Computed values

DD-PBE0 on HSE06 geometries gives Nb on Mg's site in MgO [Fm-3m] (charge 0, spin 3/2, about Oh symmetry) a summed spin population Σρ(Mg) of 0.15 electrons, a summed spin population Σρ(Nb) of 2.22 electrons and a summed spin population Σρ(O) of 0.64 electrons.

r2SCAN on HSE06 geometries predicts that a nearest-neighbor Mg_Si–S_O pair in α-quartz silica [P3221, No. 154] (-1 charge state, S = 1/2, symmetry close to C1) has a summed spin population Σρ(Mg) of 0.00 electrons, a summed spin population Σρ(O) of 0.24 electrons, a summed spin population Σρ(S) of 0.74 electrons and a summed spin population Σρ(Si) of 0.02 electrons.

DD-PBE0 on HSE06 geometries predicts that a nearest-neighbor Mg_Ti–V_O pair in tetragonal STO [I4/mcm, No. 140] (defect charge +1, electron spin 1/2, O lattice site with 4 O–Sr and 2 O–Ti distances averaging 2.49 Å overall, symmetry approx. C1) (remark: this charge is never the stable one; some of the distortion may be the host's own) has a summed spin population Σρ(Mg) of 0.00 electrons, a summed spin population Σρ(O) of 1.07 electrons, a summed spin population Σρ(Sr) of -0.01 electrons and a summed spin population Σρ(Ti) of -0.06 electrons.